Simulation summary

Q: What does HSE06@PBE give for the InGaAlN₃ (010) surface (Cm) (slab thickness = 9.7 Å)?
A: The ionization potential is 6.35 eV.

Q: What does MACE-MPA-0 (machine-learned potential) give for HfZrSe₄ (R-3m)?
A: The energy of formation is -1.09 eV per atom.

Task: estimate the DFT-PBE result for a sheet of NbWO4 (Cm) (1 layer).
Answer: density of states within about 0.2 eV of the Fermi level 0.329 states/eV per atom

Q: What does PW91 give for alpha-CdSO4 (Pmn21) (remark: doubtful: it includes the strain energy of another functional's geometry)?
A: The energy of formation is -1.42 eV per atom.
Experiment gives it a formation enthalpy of -933 kJ/mol, or -1.61 eV/atom (orthorhombic, 298 K).